- Pd6CrMg (P4/mmm), neutral H interstitial, 32-atom cell, chemical potentials of the pure elements: DFT (r2SCAN) defect formation enthalpy ΔH_f -0.17 eV
- In2PdIrBa (P4/nmm), neutral interstitial Ir, 30-atom cell, chemical potentials of the pure elements: rev-vdW-DF2 (remark: doubtful: it includes the strain energy of another functional's geometry) defect formation enthalpy ΔH_f 1.47 eV
- In4Ga4SSe7 (P1), neutral S-on-Se antisite (site 1 of 7), 32-atom cell, from the pure elements: vdW-DF3-opt2 (remark: doubtful: it includes the strain energy of another functional's geometry) defect formation enthalpy ΔH_f -0.23 eV
- AlTi (P3m1), neutral Al vacancy defect (site 2 of 5), 40-atom cell, Al-rich growth conditions: hybrid DFT (HSE06) (remark: doubtful: it includes the strain energy of another functional's geometry) defect formation enthalpy ΔH_f 0.93 eV
- AgZr4Hf (P4/mmm), neutral C interstitial, 24-atom cell, chemical potentials of the pure elements: DFT (LDA) (remark: doubtful: it includes the strain energy of another functional's geometry) defect formation enthalpy ΔH_f -1.89 eV
- Lu2GeSiO7 (Cm), neutral Cu interstitial, 33-atom cell, chemical potentials of the pure elements: BEEF-vdW (remark: doubtful: it includes the strain energy of another functional's geometry) defect formation enthalpy ΔH_f 4.05 eV
- Mg4RbSb3 (R-3m), neutral Mg vacancy defect (4-fold site), 32-atom cell, chemical potentials of the pure elements: DFT-PBEsol defect formation enthalpy ΔH_f 1.78 eV
- Ag4La3Mg (P4/mmm), neutral Mg antisite on the La site (12-fold site), 32-atom cell, chemical potentials of the pure elements: DFT-PBEsol (remark: doubtful: the cell's symmetry or starting geometry may have kept it from a lower structure) defect formation enthalpy ΔH_f -0.03 eV
- NbAlLu2O7 (Cm), neutral Lu vacancy defect, 33-atom cell, chemical potentials of the pure elements: r2SCAN+D3(BJ) defect formation enthalpy ΔH_f 14.29 eV
- Pd2Sc2Ca (P4/mbm), neutral interstitial Pd, 30-atom cell, chemical potentials of the pure elements: r2SCAN+SOC (remark: doubtful: it includes the strain energy of another functional's geometry) defect formation enthalpy ΔH_f -0.95 eV
- Ca5Sr4Ba4 (P-1), neutral Sr antisite on the Ca site (next to 4 Ba and 8 Ca), 26-atom cell, chemical potentials of the pure elements: optPBE-vdW (remark: doubtful: it includes the strain energy of another functional's geometry) defect formation enthalpy ΔH_f -0.06 eV
- Ti2Nb2C3 (P-1), neutral Ti-on-Nb antisite, 28-atom cell, from the pure elements: DFT (LDA) (remark: doubtful: it includes the strain energy of another functional's geometry) defect formation enthalpy ΔH_f -0.32 eV
- PdK5O2Br (P4/mmm), neutral interstitial K, 36-atom cell, chemical potentials of the pure elements: DFT-PBEsol defect formation enthalpy ΔH_f 0.91 eV
- Ba5Sb3 (P6_3/mcm), neutral Sb vacancy defect, 32-atom cell, Sb-rich growth conditions: MACE-MPA-0 (machine-learned potential) defect formation enthalpy ΔH_f 3.29 eV
- MnWO4 (Cmcm), neutral W vacancy, 36-atom cell, from the pure elements: DFT-PBEsol (remark: not the ground state) defect formation enthalpy ΔH_f 7.12 eV
- GaRu4Y5 (P4/mmm), neutral Y vacancy defect (8-fold site), 40-atom cell, chemical potentials of the pure elements: DFT (r2SCAN) defect formation enthalpy ΔH_f 5.50 eV